rev-vdW-DF2 gives N2O(ads) on CH2CHCH2-precovered Rh(111) with a CH2CHCH2 areal density of 3.0 × 10^14 cm⁻² (1.01 nm² cell) an adsorbate net charge from Bader charge analysis of -0.78 e, a ΔΦ_ads of 0.52 eV and a harmonic ν_max of the adsorbate of 1516 cm-1. rev-vdW-DF2 gives atomic N adsorbed on Ru(0001) precovered with 1.9 chd per nm² (1.59 nm² cell, chd: 1,3-cyclohexadiene) an adsorbate net charge from Bader charge analysis of -0.90 e, a ΔΦ_ads of 0.22 eV and a harmonic ν_max of the adsorbate of 539 cm-1. rev-vdW-DF2 gives adsorbed H2 on Me-amd-precovered (2.5 nm⁻²) Ir(111) (1.61 nm² cell, Me-amd: N,N'-dimethylacetamidinate) an adsorbate net charge from Bader charge analysis of -0.01 e, a ΔΦ_ads of 0.01 eV and a harmonic ν_max of the adsorbate of 4218 cm-1. rev-vdW-DF2 gives CHC(C)CHCHC adsorbed on the Al-terminated Ni2Al3(10-11) surface an adsorbate net charge from Bader charge analysis of -5.09 e, a work function change upon adsorption at one adsorbate per 1.21 nm² of 0.17 eV and a harmonic ν_max of the adsorbate of 3037 cm-1. rev-vdW-DF2 gives SiH2I2 adsorbed on Si-terminated CoSi2(111) precovered with 6.3 CH2CHCH2 per nm² (1.12 nm² cell) (remark: the surface itself rearranges; the search may have missed a lower arrangement of the layer) an adsorbate net charge from Bader charge analysis of 0.03 e, a ΔΦ_ads of 0.12 eV and a harmonic ν_max of the adsorbate of 2240 cm-1. rev-vdW-DF2 gives Mo(C6H6)(CO)3 on the (110) surface of molybdenum precovered with 9.1 oxygen atoms per nm² (1.75 nm² cell) an adsorbate net charge from Bader charge analysis of -2.29 e, a ΔΦ_ads of -1.00 eV and a harmonic ν_max of the adsorbate of 3120 cm-1.